c-silicon, substitutional Au, charge 0, spin 1/2, about C1 symmetry, nucleus: Si with 3 Si at 2.30 to 2.39 Å and 1 Au at 2.41 Å, 3.82 Å from the atom with the most spin | HSE06 (remark: not the lowest state that a search found; the ground state is unsure; rough, as it's sensitive to the k-mesh; the isotropic part lacks core polarization) | isotropic ²⁹Si hyperfine coupling a: 49.8 MHz | axial ²⁹Si hyperfine coupling b (A∥ = a + 2b): 9.52 MHz
β-silicon nitride, C at an interstitial site, charge -1, spin 1/2, about Cs symmetry, nucleus: Si with 4 N at 1.73 to 1.74 Å, 4.8 Å from the atom with the most spin, mean of 2 alike | r²SCAN on HSE06 geometries (remark: the isotropic part lacks core polarization) | isotropic ²⁹Si hyperfine coupling a: -3.17 MHz | axial ²⁹Si hyperfine coupling b (A∥ = a + 2b): -0.28 MHz
zinc-blende Si₀.₅Ge₀.₅, Si vacancy, an ordered alloy, charge -2, spin 1, about C3v symmetry, nucleus: Si with 4 Ge at 2.40 to 2.44 Å, 2.44 Å from the atom with the most spin, mean of 6 alike | r²SCAN on HSE06 geometries (remark: the ground state is unsure; the isotropic part lacks core polarization) | isotropic ²⁹Si hyperfine coupling a: -16.9 MHz | axial ²⁹Si hyperfine coupling b (A∥ = a + 2b): -2.99 MHz
4H-silicon carbide, O substitutional on C paired with an O substitutional on C, 4H polytype, charge +1, spin 1/2, on the hexagonal site of C and the hexagonal site of C, about C1 symmetry, nucleus: Si with 3 C at 1.86 to 1.93 Å and 1 Si at 2.36 Å, 3.25 Å from the atom with the most spin | HSE06 (remark: this charge is never the stable one; the isotropic part lacks core polarization) | isotropic ²⁹Si hyperfine coupling a: 32.8 MHz | axial ²⁹Si hyperfine coupling b (A∥ = a + 2b): 2.92 MHz
alpha-quartz silica, Ge substitutional on Si paired with a N substitutional on O, charge 0, spin 1/2, about C1 symmetry, nucleus: Si with 3 O at 1.60 to 1.61 Å and 1 N at 1.71 Å, 1.71 Å from the atom with the most spin | r²SCAN on HSE06 geometries (remark: the isotropic part lacks core polarization) | isotropic ²⁹Si hyperfine coupling a: 40.4 MHz | axial ²⁹Si hyperfine coupling b (A∥ = a + 2b): 0.52 MHz
sinoite (disilicon dinitride oxide), C substitutional on N paired with an O vacancy, charge 0, spin 1/2, about C1 symmetry, nucleus: Si with 1 O at 1.63 Å, 2 N at 1.72 to 1.73 Å and 1 C at 1.81 Å, 1.81 Å from the atom with the most spin | DD-PBE0 on HSE06 geometries (remark: the isotropic part lacks core polarization) | isotropic ²⁹Si hyperfine coupling a: 36.7 MHz | axial ²⁹Si hyperfine coupling b (A∥ = a + 2b): -1.26 MHz